First-principles data

scalar-relativistic r2SCAN predicts that a neutral Cu atom interacting with a neutral Sb atom in vacuum (for the lowest-energy unrestricted determinant found) has an expectation value of the total spin-squared operator S² at r = 1.3 Å of 2.01, an expectation value of the total spin-squared operator S² at r = 1.4 Å of 2.01, an expectation value of the total spin-squared operator S² at r = 1.5 Å of 2.01, an expectation value of the total spin-squared operator S² at r = 1.6 Å of 2.01, an expectation value of the total spin-squared operator S² at r = 1.8 Å of 2.01 and an expectation value of the total spin-squared operator S² at r = 2 Å of 2.01.

scalar-relativistic r2SCAN predicts that a neutral P atom interacting with a neutral Y atom in vacuum (for the lowest-energy unrestricted determinant found) has an expectation value of the total spin-squared operator S² at r = 1.1 Å of 2.00, an expectation value of the total spin-squared operator S² at r = 1.2 Å of 2.00, an expectation value of the total spin-squared operator S² at r = 1.3 Å of 2.00, an expectation value of the total spin-squared operator S² at r = 1.4 Å of 2.00, an expectation value of the total spin-squared operator S² at r = 1.5 Å of 2.00 and an expectation value of the total spin-squared operator S² at r = 1.6 Å of 2.01.

scalar-relativistic r2SCAN predicts that an isolated pair of neutral He and Na atoms (lowest electronic state found, spin-unrestricted) has an expectation value of the total spin-squared operator S² at r = 1.2 Å of 0.75, an expectation value of the total spin-squared operator S² at r = 1.3 Å of 0.75, an expectation value of the total spin-squared operator S² at r = 1.4 Å of 0.75, an expectation value of the total spin-squared operator S² at r = 1.5 Å of 0.75, an expectation value of the total spin-squared operator S² at r = 1.6 Å of 0.75 and an expectation value of the total spin-squared operator S² at r = 1.8 Å of 0.75.

scalar-relativistic r2SCAN gives a neutral Ti atom interacting with a neutral W atom in vacuum (for the lowest-energy unrestricted determinant found) an expectation value of the total spin-squared operator S² at r = 1.3 Å of 0.00, an expectation value of the total spin-squared operator S² at r = 1.4 Å of 0.00, an expectation value of the total spin-squared operator S² at r = 1.5 Å of 2.01, an expectation value of the total spin-squared operator S² at r = 1.6 Å of 2.01, an expectation value of the total spin-squared operator S² at r = 1.8 Å of 1.13 and an expectation value of the total spin-squared operator S² at r = 2 Å of 2.20.

scalar-relativistic r2SCAN gives a neutral Ar atom interacting with a neutral Y atom in vacuum (for the lowest-energy unrestricted determinant found) an expectation value of the total spin-squared operator S² at r = 3.25 Å of 1.22 and an expectation value of the total spin-squared operator S² at r = 3.5 Å of 1.21.

scalar-relativistic r2SCAN gives a neutral Na atom interacting with a neutral Cu atom in vacuum (for the lowest-energy unrestricted determinant found) an expectation value of the total spin-squared operator S² at r = 0.45 Å of 0.00, an expectation value of the total spin-squared operator S² at r = 0.5 Å of 0.00, an expectation value of the total spin-squared operator S² at r = 0.6 Å of 2.01, an expectation value of the total spin-squared operator S² at r = 0.7 Å of 2.01, an expectation value of the total spin-squared operator S² at r = 0.8 Å of 2.01 and an expectation value of the total spin-squared operator S² at r = 0.9 Å of 0.70.

scalar-relativistic r2SCAN gives an isolated pair of neutral Be and Nb atoms (lowest electronic state found, spin-unrestricted) an expectation value of the total spin-squared operator S² at r = 0.35 Å of 3.75, an expectation value of the total spin-squared operator S² at r = 0.4 Å of 3.75, an expectation value of the total spin-squared operator S² at r = 0.45 Å of 0.76, an expectation value of the total spin-squared operator S² at r = 0.5 Å of 0.76, an expectation value of the total spin-squared operator S² at r = 0.6 Å of 0.76 and an expectation value of the total spin-squared operator S² at r = 0.7 Å of 0.76.

scalar-relativistic r2SCAN gives an isolated pair of neutral Sc and Mo atoms (lowest electronic state found, spin-unrestricted) an expectation value of the total spin-squared operator S² at r = 2 Å of 4.05.

scalar-relativistic r2SCAN gives a neutral Zr atom interacting with a neutral Te atom in vacuum (for the lowest-energy unrestricted determinant found) an expectation value of the total spin-squared operator S² at r = 0.35 Å of 2.02, an expectation value of the total spin-squared operator S² at r = 0.4 Å of 0.00, an expectation value of the total spin-squared operator S² at r = 0.45 Å of 0.00, an expectation value of the total spin-squared operator S² at r = 0.5 Å of 12.03, an expectation value of the total spin-squared operator S² at r = 0.6 Å of 0.00 and an expectation value of the total spin-squared operator S² at r = 0.7 Å of 0.00.

scalar-relativistic r2SCAN predicts that a neutral Y atom interacting with a neutral Re atom in vacuum (for the lowest-energy unrestricted determinant found) has an expectation value of the total spin-squared operator S² at r = 0.35 Å of 2.02, an expectation value of the total spin-squared operator S² at r = 0.4 Å of 2.01, an expectation value of the total spin-squared operator S² at r = 0.45 Å of 0.00, an expectation value of the total spin-squared operator S² at r = 0.5 Å of 0.00, an expectation value of the total spin-squared operator S² at r = 0.6 Å of 0.00 and an expectation value of the total spin-squared operator S² at r = 0.7 Å of 0.00.

scalar-relativistic r2SCAN gives a neutral P atom interacting with a neutral Ge atom in vacuum (for the lowest-energy unrestricted determinant found) an expectation value of the total spin-squared operator S² at r = 0.2 Å of 3.76, an expectation value of the total spin-squared operator S² at r = 0.25 Å of 3.76, an expectation value of the total spin-squared operator S² at r = 0.3 Å of 3.75, an expectation value of the total spin-squared operator S² at r = 0.35 Å of 3.75, an expectation value of the total spin-squared operator S² at r = 0.4 Å of 3.75 and an expectation value of the total spin-squared operator S² at r = 0.45 Å of 0.76.

scalar-relativistic r2SCAN gives an isolated pair of neutral F and I atoms (lowest electronic state found, spin-unrestricted) an expectation value of the total spin-squared operator S² at r = 1.8 Å of 0.00.

scalar-relativistic r2SCAN predicts that a neutral Ge atom interacting with a neutral Tc atom in vacuum (for the lowest-energy unrestricted determinant found) has an expectation value of the total spin-squared operator S² at r = 1.3 Å of 1.09, an expectation value of the total spin-squared operator S² at r = 1.4 Å of 1.14, an expectation value of the total spin-squared operator S² at r = 1.5 Å of 1.27, an expectation value of the total spin-squared operator S² at r = 1.6 Å of 3.79, an expectation value of the total spin-squared operator S² at r = 1.8 Å of 3.84 and an expectation value of the total spin-squared operator S² at r = 2 Å of 3.98.

scalar-relativistic r2SCAN gives an isolated pair of neutral Y and Cd atoms (lowest electronic state found, spin-unrestricted) an expectation value of the total spin-squared operator S² at r = 1.3 Å of 3.77, an expectation value of the total spin-squared operator S² at r = 1.4 Å of 3.77, an expectation value of the total spin-squared operator S² at r = 1.5 Å of 3.77, an expectation value of the total spin-squared operator S² at r = 1.6 Å of 3.75, an expectation value of the total spin-squared operator S² at r = 1.8 Å of 3.75 and an expectation value of the total spin-squared operator S² at r = 2 Å of 3.76.

scalar-relativistic r2SCAN gives an isolated pair of neutral B and In atoms (lowest electronic state found, spin-unrestricted) an expectation value of the total spin-squared operator S² at r = 0.9 Å of 2.01, an expectation value of the total spin-squared operator S² at r = 1 Å of 2.01, an expectation value of the total spin-squared operator S² at r = 1.1 Å of 2.01, an expectation value of the total spin-squared operator S² at r = 1.2 Å of 2.01, an expectation value of the total spin-squared operator S² at r = 1.3 Å of 2.01 and an expectation value of the total spin-squared operator S² at r = 1.4 Å of 2.01.

scalar-relativistic r2SCAN predicts that a neutral Ti atom interacting with a neutral Sb atom in vacuum (for the lowest-energy unrestricted determinant found) has an expectation value of the total spin-squared operator S² at r = 1.2 Å of 3.80, an expectation value of the total spin-squared operator S² at r = 1.3 Å of 3.79, an expectation value of the total spin-squared operator S² at r = 1.4 Å of 3.79, an expectation value of the total spin-squared operator S² at r = 1.5 Å of 3.77, an expectation value of the total spin-squared operator S² at r = 1.6 Å of 3.78 and an expectation value of the total spin-squared operator S² at r = 1.8 Å of 3.79.

scalar-relativistic r2SCAN gives a neutral Si atom interacting with a neutral Ca atom in vacuum (for the lowest-energy unrestricted determinant found) an expectation value of the total spin-squared operator S² at r = 0.15 Å of 2.00, an expectation value of the total spin-squared operator S² at r = 0.2 Å of 2.00, an expectation value of the total spin-squared operator S² at r = 0.25 Å of 2.00, an expectation value of the total spin-squared operator S² at r = 0.3 Å of 2.00, an expectation value of the total spin-squared operator S² at r = 0.35 Å of 0.00 and an expectation value of the total spin-squared operator S² at r = 0.4 Å of 0.00.

scalar-relativistic r2SCAN predicts that a neutral Xe atom interacting with a neutral W atom in vacuum (for the lowest-energy unrestricted determinant found) has an expectation value of the total spin-squared operator S² at r = 0.4 Å of 0.00, an expectation value of the total spin-squared operator S² at r = 0.45 Å of 0.51, an expectation value of the total spin-squared operator S² at r = 0.5 Å of 2.00, an expectation value of the total spin-squared operator S² at r = 0.6 Å of 1.00, an expectation value of the total spin-squared operator S² at r = 0.7 Å of 2.01 and an expectation value of the total spin-squared operator S² at r = 0.8 Å of 2.01.

scalar-relativistic r2SCAN predicts that a neutral Ni atom interacting with a neutral Sr atom in vacuum (for the lowest-energy unrestricted determinant found) has an expectation value of the total spin-squared operator S² at r = 1.2 Å of 0.00, an expectation value of the total spin-squared operator S² at r = 1.3 Å of 0.00, an expectation value of the total spin-squared operator S² at r = 1.4 Å of 0.00, an expectation value of the total spin-squared operator S² at r = 1.5 Å of 0.00, an expectation value of the total spin-squared operator S² at r = 1.6 Å of 0.00 and an expectation value of the total spin-squared operator S² at r = 1.8 Å of 0.00.

scalar-relativistic r2SCAN predicts that an isolated pair of neutral Ne and Ru atoms (lowest electronic state found, spin-unrestricted) has an expectation value of the total spin-squared operator S² at r = 1.1 Å of 2.02, an expectation value of the total spin-squared operator S² at r = 1.2 Å of 2.02, an expectation value of the total spin-squared operator S² at r = 1.3 Å of 2.02, an expectation value of the total spin-squared operator S² at r = 1.4 Å of 2.01, an expectation value of the total spin-squared operator S² at r = 1.5 Å of 2.01 and an expectation value of the total spin-squared operator S² at r = 1.6 Å of 2.01.

scalar-relativistic r2SCAN gives a neutral Mo atom interacting with a neutral Ta atom in vacuum (for the lowest-energy unrestricted determinant found) an expectation value of the total spin-squared operator S² at r = 1.4 Å of 0.75, an expectation value of the total spin-squared operator S² at r = 1.5 Å of 0.75, an expectation value of the total spin-squared operator S² at r = 1.6 Å of 0.76, an expectation value of the total spin-squared operator S² at r = 1.8 Å of 0.78 and an expectation value of the total spin-squared operator S² at r = 2 Å of 1.39.

scalar-relativistic r2SCAN gives a neutral Ga atom interacting with a neutral Hf atom in vacuum (for the lowest-energy unrestricted determinant found) an expectation value of the total spin-squared operator S² at r = 2.4 Å of 3.80.

scalar-relativistic r2SCAN gives a neutral Ge atom interacting with a neutral Ba atom in vacuum (for the lowest-energy unrestricted determinant found) an expectation value of the total spin-squared operator S² at r = 0.3 Å of 0.00, an expectation value of the total spin-squared operator S² at r = 0.35 Å of 0.00, an expectation value of the total spin-squared operator S² at r = 0.4 Å of 2.00, an expectation value of the total spin-squared operator S² at r = 0.45 Å of 1.00, an expectation value of the total spin-squared operator S² at r = 0.5 Å of 2.01 and an expectation value of the total spin-squared operator S² at r = 0.6 Å of 12.

scalar-relativistic r2SCAN predicts that the He + He system (two neutral atoms in free space) (for the lowest-energy unrestricted determinant found) has an expectation value of the total spin-squared operator S² at r = 2 Å of 0.00 and an expectation value of the total spin-squared operator S² at r = 2.2 Å of 0.00.